First-principles data

When a metal with a share of the trapped electrons at an O vacancy (charge 0) in a-InGaZnO4 (low density, 5.53 g/cc) is calculated with r2SCAN (remark: such values missed their lab check; a learned potential made the glass; some sites may ionize in a larger cell), the average magnitude of C_Q(⁶⁷Zn) over 11 such Zn sites is 30.7 MHz, the lowest absolute value of C_Q(⁶⁷Zn) across 11 Zn-occupied sites is 7.3 MHz, the greatest magnitude of C_Q = e²qQ/h for ⁶⁷Zn among 11 sites where the species is Zn is 47.6 MHz, the 1σ scatter of absolute ⁶⁷Zn C_Q values over 11 sites occupied by Zn is 14.4 MHz, the size of the quadrupole coupling C_Q of ⁶⁷Zn (mean over the 5 sites where it's bonded to 2 O) is 41.7 MHz and the size of the quadrupole coupling C_Q of ⁶⁷Zn (mean over the 6 sites where it's bonded to 3 O) is 21.6 MHz.